First-principles data

Within r²SCAN, In2GaAlTe4 (C2, monoclinic) (remark: without LO-TO splitting) is found to have a highest Γ-point phonon frequency of 312 cm^-1.

LiFeI4 (I-4, tetragonal) was studied in HISS (remark: not the ground state; without LO-TO splitting), where its highest Γ-point phonon frequency equals 277 cm^-1.

Within PBEsol, Ca2Au3Si (R-3m, rhombohedral) (remark: without LO-TO splitting) is found to have a highest Γ-point phonon frequency of 251 cm^-1.

L12 FePd3 was studied in rev-vdW-DF2 (remark: without LO-TO splitting), where its highest Γ-point phonon frequency equals 218 cm^-1.

Mo2CoB2 (Immm, orthorhombic) (+0.5% isotropic strain within the (001) plane) was studied in PBEsol (remark: without LO-TO splitting), where its highest Γ-point phonon frequency equals 631 cm^-1.

Within PET-OMat-S (machine-learned potential), Mn3CrRu4 (Im-3m, cubic) (remark: without LO-TO splitting) is found to have a highest Γ-point phonon frequency of 270 cm^-1.

ZrTaSeTe3 (P3m1) was studied in rVV10 (remark: without LO-TO splitting), where its highest Γ-point phonon frequency equals 238 cm^-1.

Cd5Cu (P-3m1) was studied in PBEsol (remark: without LO-TO splitting), where its highest Γ-point phonon frequency equals 189 cm^-1.

Within PBEsol, KNaTl2I4 (P2/m, monoclinic) (uniaxial [100] strain of +1.5%) (remark: without LO-TO splitting) is found to have a highest Γ-point phonon frequency of 126 cm^-1.

Ca3CdO4 (Pmmm, orthorhombic) was studied in PBEsol (remark: without LO-TO splitting), where its highest Γ-point phonon frequency equals 454 cm^-1.

Within HSE06, FrOsF6 (R-3, rhombohedral) (remark: without LO-TO splitting) is found to have a highest Γ-point phonon frequency of 691 cm^-1.

Within PBEsol, Cu2SiS3 (Cmc21) (+1.5% biaxial strain in the (010) plane) (remark: without LO-TO splitting) is found to have a highest Γ-point phonon frequency of 531 cm^-1.